- orthorhombic Rb₂Pt₃S₄ [Fmmm], under biaxial strain of -1% in the (001) plane: DFT-PBEsol (remark: without LO-TO splitting) highest-frequency Γ mode without LO–TO splitting 390 1/cm
- orthorhombic CI₃F [Pnma], pressure: 3 GPa: r²SCAN+D3(BJ) mean atomic volume 27 Å3/atom
- Ta11Cr [Cmmm], at 8 GPa: DFT (r2SCAN) longest Cr bond length in the first coordination shell 2.763 Å, dilatation ΔV/V -3.578 %
- monoclinic ordered Sn₀.₅Si₃.₅C [Cm], under biaxial strain of -0.8% in the (001) plane: DFT-PBEsol mean atomic volume 17 Å3/atom
- rhombohedral SrLa₂HfO₆ [R3̄]: DFT (r2SCAN) calculated bandgap energy 4.6 eV
- monoclinic SnReS₄ [C2/m]: r²SCAN+rVV10 net magnetization 0.4 Bohr magnetons per atom
- orthorhombic NiAgCu₁₂Ge₂ [Imm2], under biaxial strain of -3.6% in the (001) plane: DFT (r2SCAN) longest Cu bond length in the first coordination shell 2.744 Å, strain perpendicular to the (001) plane 4.282 %
- monoclinic Tl₂YBiS₄ [P2/m]: DFT (LDA) orientationally averaged effective hole mass (harmonic average) 0.411 m₀
- monoclinic Al₃B₂As₄Sb [Cm]: evGW@r²SCAN calculated bandgap energy 1.6 eV
- tetragonal LiBGeO₄ [I4̄], +1% biaxial (110) strain at constant perpendicular cell length: GW (G₀W₀@PBE) calculated bandgap energy 7.4 eV
- monoclinic MgIn₂Se₂Te₂ [C2]: PET-MAD-S 1.6 (machine-learned potential) arithmetic mean of the Voigt and Reuss shear moduli 14.62 GPa, VRH Young's modulus 37.15 GPa, Voigt-Reuss-Hill Poisson ratio ν_VRH 0.271, polycrystalline P-wave velocity 3.087 km/s, isotropic aggregate VS 1.731 km/s, elastic-constant Debye temperature TD 179.8 K
- tetragonal CsCd₄Bi₃ [P4/mmm]: PET-OMat-S (machine-learned potential) elastic stiffness coefficient c44 1.66 GPa, Voigt-Reuss-Hill Poisson ratio ν_VRH 0.431, polycrystalline P-wave velocity 1.695 km/s, isotropic aggregate VS 0.591 km/s, elastic-constant Debye temperature TD 60.75 K
- hexagonal MoSTe [P6₃mc]: GW (G₀W₀@PBE) calculated minimum vertical band gap 1.759 eV
- trigonal Mn₂Ga₃ [P3̄m1], under biaxial strain of -3.6% in the (0001) plane: DFT-PBEsol strain perpendicular to the (0001) plane 1.418 %
- orthorhombic MgLaYO₄ [Aem2]: SevenNet-l3i5+D3(BJ) (machine-learned potential) mean atomic volume 13 Å3/atom
- LaY2In3Se6 [C2/c]: DFT-PBEsol mean atomic volume 28 Å3/atom